Computed values

Ba2Pt4SnAs3 (P-4m2); r²SCAN; formation enthalpy -0.8 eV per atom
Ba₂InPaO₆ (Fm-3m, no. 225); r²SCAN; splitting of the top two valence bands 0.00 eV